With PBEsol, we obtain for the (010) Ta2NbCN2 surface (Amm2) (film 13.7 angstroms in thickness) a γ_surf of 3.58 J m⁻².

Calculations on the (100) C54 titanium digermanide surface (Fddd) (film 4.9 angstroms in thickness) with PET-OMat-S (machine-learned potential) yield a γ_surf of 0.92 J m⁻².

Calculations on the (0001) 4H-copper surface (film 18.7 angstroms in thickness) with PET-OMAD-S (machine-learned potential) yield a γ_surf of 1.63 J m⁻². As measured, Cu (Fm-3m) has a mean surface energy of 1.72 J/m² (polycrystal).

With PBEsol, we obtain for the (100) surface of HfTiO4 (P-421m) (4.7 Å film) a γ_surf of 1.01 J m⁻².

Calculations on the (100) strontium lanthanum gallate surface (I4mm) (film 5.8 angstroms in thickness) with PBE (remark: doubtful: it includes the strain energy of another functional's geometry) yield a γ_surf of 1.14 J m⁻².

Calculations on the (010) ordered In0.75Ga0.25P0.5As0.5 surface (Cm) (film 4.2 angstroms in thickness) with PBEsol yield a γ_surf of 0.52 J m⁻².

Calculations on the (11-20) ordered HgS0.6Te0.4 surface (R3m) (film 6.6 angstroms in thickness) with PET-OMat-S (machine-learned potential) yield a γ_surf of 0.09 J m⁻².

With PBE, we obtain for the (10-11) GST-124 surface (R-3m) (film 7.3 angstroms in thickness) a γ_surf of 0.21 J m⁻².

With PW91, we obtain for the (100) hafnium(IV) oxide surface (Pca21) (film 10.4 angstroms in thickness) (remark: doubtful: it includes the strain energy of another functional's geometry) a γ_surf of 1.28 J m⁻².

With PET-MAD-S 1.6 (machine-learned potential), we obtain for the (001) PtBiTe surface (P213) (film 13.5 angstroms in thickness) a γ_surf of 0.44 J m⁻².

Calculations on the (0001) corundum-type diindium trioxide surface (R-3c) (film 7.2 angstroms in thickness) with PBEsol yield a γ_surf of 1.14 J m⁻².

With PBE, we obtain for the (001) orthorhombic molybdenum hemicarbide surface (film 10.4 angstroms in thickness) (remark: doubtful: it includes the strain energy of another functional's geometry) a γ_surf of 3.30 J m⁻².

Calculations on the (100) Hf5ZrN6 surface (C2/m) (film 9.7 angstroms in thickness) with r2SCAN (remark: doubtful: it includes the strain energy of another functional's geometry) yield a γ_surf of 2.94 J m⁻².

Calculations on the (10-10) titanium surface (P6/mmm) (film 18.5 angstroms in thickness) with SevenNet-l3i5 (machine-learned potential) yield a γ_surf of 1.63 J m⁻². Experiment gives Ti (P63/mmc) a mean surface energy of 1.7 J/m².

Calculations on the (10-10) wurtzite magnesium telluride surface (film 4.0 angstroms in thickness) with PBE+D3 (remark: doubtful: it includes the strain energy of another functional's geometry) yield a γ_surf of 0.38 J m⁻².

With PBE, we obtain for the (11-20) surface of NiAl (R-3m) (8.1 Å film) (remark: doubtful: it includes the strain energy of another functional's geometry) a γ_surf of 1.72 J m⁻².

With PBE, we obtain for the (001) ordered RuGe0.5Si0.5 surface (P21) (film 4.8 angstroms in thickness) a γ_surf of 1.97 J m⁻².

With PET-MAD-S 1.6 (machine-learned potential), we obtain for the (11-20) ordered HgSe0.5Te0.5 surface (P3m1) (film 9.1 angstroms in thickness) a γ_surf of 0.15 J m⁻².

Calculations on the (100) TiTaS2 surface (Imm2) (film 4.9 angstroms in thickness) with PBE yield a γ_surf of 1.24 J m⁻².

Calculations on the (001) RuNiGe2 surface (P21) (film 9.5 angstroms in thickness) with r2SCAN yield a γ_surf of 1.94 J m⁻².

Calculations on the (10-10) Fe2P-type Pt2Ge surface (film 17.7 angstroms in thickness) with PBE yield a γ_surf of 1.26 J m⁻².

Calculations on the (11-20) NiZnGaBi surface (P3m1) (film 4.1 angstroms in thickness) with SevenNet-l3i5 (machine-learned potential) yield a γ_surf of 0.43 J m⁻².

Calculations on the (100) CoNiSi2 surface (Pmn21) (film 7.8 angstroms in thickness) with PET-OMat-S (machine-learned potential) yield a γ_surf of 1.91 J m⁻².

Calculations on the (100) ordered W0.25Mo0.75C surface (Imm2) (film 4.3 angstroms in thickness) with r2SCAN (remark: doubtful: it includes the strain energy of another functional's geometry) yield a γ_surf of 3.75 J m⁻².